## (010) Cu₂MgSiSeS₃ surface in Pmn2₁
r2SCAN results
surface formation energy: 0.27 J m⁻²

## zinc-blende GaAs in F-43m, (100) surface
r2SCAN results
surface formation energy: 0.97 J m⁻²
measured: GaAs (F-43m): surface energy 0.73 J/m² (single crystal, (110) face, indentation bend fracture)

## (211) Ca₄Sb₂Te surface in I4̄2d
r2SCAN+rVV10 results
surface formation energy: 0.80 J m⁻²

## (041) Sc₅Rh₂Al₄ surface in Pbam
r2SCAN results
surface formation energy: 1.49 J m⁻²

## (011) Ba₇HfTa₈O₁₆N₈ surface in Pmm2
r2SCAN results
surface formation energy: 1.22 J m⁻²

## (111) HfMoAl₆ surface in P4/mmm
r2SCAN results
surface formation energy: 1.67 J m⁻²

## (111) Ta₃Al₂N surface in P4₁32
r2SCAN results
surface formation energy: 2.37 J m⁻²

## (111) Ag₂CdSiSe₃S surface in Cm
r2SCAN+rVV10 results
surface formation energy: 0.50 J m⁻²

## (171) Zr₂CuGe₄ surface in Cmcm
r2SCAN results
surface formation energy: 1.45 J m⁻²

## (021) TiGeSi surface in Cmcm
r2SCAN results
surface formation energy: 1.15 J m⁻²

## Nd3B2N4 in Immm, (101) surface
r2SCAN results
surface formation energy: 1.56 J m⁻²

## (110) KLiTiO₃ surface in Cmcm
r2SCAN results
surface formation energy: 0.45 J m⁻²